Ta6NbSbN8O8 in P1 by SevenNet-l3i5+D3(BJ) (machine-learned potential) => shear modulus (VRH average) 62.03 GPa, E_VRH 169.0 GPa, highest Γ-point phonon frequency of the simulation cell 911.9 cm^-1, enthalpy of mixing ΔH_mix from the Cm end members Ta3NbN4O4 and Ta3SbN4O4 -1.322 meV atom⁻¹, Poisson's ratio from the Hill-averaged bulk and shear moduli 0.362, longitudinal wave velocity of the polycrystalline aggregate 6.072 km/s
C2As2Te in P-3m1, I on the Te site, substituted fraction x = 1/7 by r²SCAN+D3(BJ) => a-axis lattice constant 3.160 angstrom, cell parameter along the c axis 9.492 angstrom, mean dopant–neighbour distance over the 2 closest atoms 2.413 angstrom, atomic volume change ΔΩ/Ω_0 0.497 %
NbMoWS6 in P1, nanosheet, 1 monolayer by PBEsol => electronic DOS in a window of about ±0.2 eV centered on the Fermi energy 0.412 states/eV per atom
Na4SiGeS4O2 in Cm by PBEsol+D3(BJ) => electron band mass 0.42 m0
HgZnO2 in P3m1, (11-20) surface plane, film 8.3 angstroms in thickness by PBE+D3 => electron affinity (EA) 4.8 eV
Pd2AuCu3Sn6 in R3 by PET-MAD-S 1.6 (machine-learned potential) => shear modulus (VRH average) 24.53 GPa, E_VRH 67.32 GPa, elastic stiffness coefficient c11 111.0 GPa, elastic stiffness coefficient c12 89.88 GPa, elastic stiffness coefficient c13 59.14 GPa, elastic stiffness coefficient c33 150.8 GPa
Bi2Sb2SeTe5 in Cm, neutral Sb-site vacancy (next to 3 Se and 3 Te), supercell size: 30 atoms by LDA (remark: doubtful) => total spin moment m_s of the cell 0.002 Bohr magnetons, highest spin moment of any atom 0.000 Bohr magnetons
TaVO5 in P2_1/m, (010) surface plane, film 3.7 angstroms in thickness by PBEsol => γ_surf 0.5 J m⁻²